Simulation summary

MnCr$_2$O$_8$ [P$\bar{3}$, trigonal] (↑↑↓ spin order) was studied in rev-vdW-DF2, where its mean distance to the nearest neighbour equals 1.667 Å.
C$_4$HN$_5$ [P2$_1$/c, monoclinic] (under biaxial strain of +2.4% in the (010) plane, other dimensions fixed) was studied in r2SCAN+D3(BJ), where its mean distance to the nearest neighbour equals 1.196 Å, its shortest distance from N to its first shell of neighbours equals 1.022 Å and its longest distance from N to its first shell of neighbours equals 1.340 Å.
Ti4NbCo5 [P4/mmm] (-2.4% biaxial strain in the (100) plane, other dimensions held) was studied in GGA-PBEsol, where its mean distance to the nearest neighbour equals 2.477 Å, its shortest distance from Ti to its first shell of neighbours equals 2.413 Å and its longest distance from Ti to its first shell of neighbours equals 2.497 Å.
Within GGA-PBEsol, URhIn [P$\bar{6}$2m, hexagonal] (under biaxial strain of +1.5% in the (0001) plane, other dimensions fixed) is found to have a mean distance to the nearest neighbour of 2.823 Å, a shortest distance from U to its first shell of neighbours of 2.988 Å and a longest distance from U to its first shell of neighbours of 3.336 Å.
Within r2SCAN+D3(BJ), Nb$_3$VSe$_{10}$ [Pm, monoclinic] (under biaxial strain of +2% in the (001) plane, other dimensions fixed) is found to have a mean distance to the nearest neighbour of 2.384 Å, a shortest distance from Nb to its first shell of neighbours of 2.278 Å and a longest distance from Nb to its first shell of neighbours of 2.882 Å.
Within GGA-PBEsol, Fe2Si [P-3m1] (+1% biaxial strain in the (0001) plane, other dimensions held) is found to have a mean distance to the nearest neighbour of 2.373 Å, a shortest distance from Fe to its first shell of neighbours of 2.365 Å and a longest distance from Fe to its first shell of neighbours of 2.424 Å.
Mo$_3$TaC$_2$N$_2$ [R$\bar{3}$m, rhombohedral] (lattice fixed to that of Zr$_3$TaC$_2$N$_2$) was studied in r²SCAN, where its mean distance to the nearest neighbour equals 2.225 Å and its mean distance from the Mo site to its 6 nearest neighbours equals 2.295 Å.
Within HSE, Cs$_2$Mg$_2$KTlTe$_4$ [Cm, monoclinic] (applied [100]–[010] shear of +3%) is found to have a mean distance to the nearest neighbour of 3.101 Å, a shortest distance from K to its first shell of neighbours of 3.355 Å and a longest distance from K to its first shell of neighbours of 3.975 Å.
SnO [Pmn2$_1$, orthorhombic] (under biaxial strain of -1.5% in the (100) plane, other dimensions fixed) was studied in r2SCAN+D3(BJ), where its mean distance to the nearest neighbour equals 2.120 Å, its shortest distance from O to its first shell of neighbours equals 2.120 Å and its longest distance from O to its first shell of neighbours equals 2.132 Å.
Fe4CoSi2 [R-3m] (on the lattice of Fe4CoGe2) was studied in GGA-PBEsol, where its mean distance to the nearest neighbour equals 2.418 Å and its mean distance from the Si site to its 14 nearest neighbours equals 2.625 Å.
Within GGA-PBEsol, InYAl$_2$N$_4$ [P3m1, trigonal] (under biaxial strain of +3% in the (0001) plane, other dimensions fixed) is found to have a mean distance to the nearest neighbour of 2.013 Å, a shortest distance from Y to its first shell of neighbours of 2.166 Å and a longest distance from Y to its first shell of neighbours of 2.324 Å.
Fe$_2$Co$_4$AlSi [P4/nmm, tetragonal] (lattice fixed to that of Fe$_2$Co$_4$AlGa) was studied in r²SCAN, where its mean distance to the nearest neighbour equals 2.436 Å and its mean distance from the Si site to its 8 nearest neighbours equals 2.431 Å.
Within r2SCAN+D3(BJ), ordered In$_{0.25}$Ga$_{0.75}$TlSe$_2$ [P3m1, trigonal] (under biaxial strain of +1% in the (0001) plane, other dimensions fixed) is found to have a mean distance to the nearest neighbour of 2.613 Å, a shortest distance from In to its first shell of neighbours of 2.633 Å and a longest distance from In to its first shell of neighbours of 2.792 Å.
TaB [Fm$\bar{3}$m, cubic] (lattice fixed to that of TaC) was studied in r²SCAN, where its mean distance to the nearest neighbour equals 2.231 Å and its mean distance from the B site to its 6 nearest neighbours equals 2.231 Å.
V$_2$PdCu [P4/mmm, tetragonal] (applied [001]–[110] shear of +3%) was studied in r²SCAN, where its mean distance to the nearest neighbour equals 2.568 Å, its shortest distance from V to its first shell of neighbours equals 2.568 Å and its longest distance from V to its first shell of neighbours equals 2.719 Å.
Within GGA-PBEsol, ordered Hg$_{0.75}$Zn$_{0.25}$Se$_{0.5}$Te$_{0.5}$ [R3m, rhombohedral] (lattice fixed to that of Cd$_3$ZnSe$_2$Te$_2$) is found to have a mean distance to the nearest neighbour of 2.635 Å and a mean distance from the Hg site to its 4 nearest neighbours of 2.695 Å.
Cd2Zn3S3Te2 [R3m] (on the lattice of Mg2Zn3S3Te2) was studied in HSE, where its mean distance to the nearest neighbour equals 2.434 Å and its mean distance from the Cd site to its first shell of neighbours equals 2.518 Å.
Within GGA-PBEsol, Mn$_4$GaGe$_3$ [R3, rhombohedral] (under biaxial strain of +3.6% in the (10$\bar{1}$0) plane, other dimensions fixed) is found to have a mean distance to the nearest neighbour of 2.431 Å, a shortest distance from Ge to its first shell of neighbours of 2.395 Å and a longest distance from Ge to its first shell of neighbours of 3.024 Å.
CuW$_3$ [Immm, orthorhombic] (lattice fixed to that of TiW$_3$) was studied in r²SCAN, where its mean distance to the nearest neighbour equals 2.698 Å and its mean distance from the Cu site to its 14 nearest neighbours equals 2.929 Å.
Ni$_2$GeS$_4$ [Fd$\bar{3}$m, cubic] (under biaxial strain of +3% in the (001) plane, other dimensions fixed) was studied in r²SCAN, where its mean distance to the nearest neighbour equals 2.344 Å, its shortest distance from S to its first shell of neighbours equals 2.336 Å and its longest distance from S to its first shell of neighbours equals 2.392 Å.
V$_2$Ta$_2$Mo$_3$ [C2/m, monoclinic] (lattice fixed to that of V$_2$W$_2$Mo$_3$) was studied in r²SCAN, where its mean distance to the nearest neighbour equals 2.653 Å and its mean distance from the Ta site to its 8 nearest neighbours equals 2.725 Å.
Within r²SCAN, Ti$_2$V$_2$C$_3$ [C2/m, monoclinic] (under biaxial strain of -2.25% in the (001) plane, other dimensions fixed) is found to have a mean distance to the nearest neighbour of 2.019 Å, a shortest distance from C to its first shell of neighbours of 1.982 Å and a longest distance from C to its first shell of neighbours of 2.137 Å.
V$_2$O [P$\bar{3}$m1, trigonal] (lattice fixed to that of Ti$_2$O) was studied in r²SCAN, where its mean distance to the nearest neighbour equals 2.139 Å and its mean distance from the V site to its 3 nearest neighbours equals 2.139 Å.
Within GGA-PBEsol, Bi2O3 [P31c] (-3.6% biaxial strain in the (0001) plane, other dimensions held) is found to have a mean distance to the nearest neighbour of 2.173 Å, a shortest distance from Bi to its first shell of neighbours of 2.169 Å and a longest distance from Bi to its first shell of neighbours of 2.536 Å.